First-principles data

When Sc$_{5}$SeS$_{5}$ (space group C2/m) is calculated with r2SCAN meta-GGA, the states at the Fermi level per eV per atom of its element (Sc 3d) is 0.70, the states at the Fermi level per eV per atom of its element (Se 4p) is 0.063 and the states at the Fermi level per eV per atom of its element (S 3p) is 0.050.